DFT results

## alpha-Li2O, element: Li, temperature: 600, vacancies: 0
PET-MAD, by classical dynamics results
remark: an upper limit
log10 of the Li tracer diffusivity (or its upper bound) at 600 K in the defect-free crystal from universal MLIP molecular dynamics: -8.28 cm²/s
log10 of the Li-ion conductivity (or its upper bound) at 600 K in the defect-free crystal from MD with a universal machine-learning potential: -2.89 S/cm